Simulation summary

Mg2Zn3CdO6 (magnesium zinc cadmium oxide) (space group Cm) by r2SCAN → energy of formation -1.98 eV/atom